Computed values

r2SCAN+rVV10 predicts that Zr (0001) on a matlockite-type LaOBr (001) substrate has a spacing of 2.22 Å. r2SCAN+rVV10 gives Sb(0001) on YVO4(100) (zircon structure) (remark: this method failed a lab check: a work of adhesion's change between two substrates) a work of separation of 0.32 J/m² and a work of adhesion (at most twice the metal's surface energy) of 0.32 J/m². r2SCAN+rVV10 predicts that I4/mmm Y2BiO2(101) on P63mc InN(10-10) has a shortest distance across of 2.20 Å and an interface dipole of -2.14 eV. r2SCAN meta-GGA predicts that a-HfO$_2$ covered by crystalline V$_3$MoN$_4$, with 4.5 O/nm² at the interface (remark: a learned potential made the glass) has a work function of the parted electrode of 5.927 eV.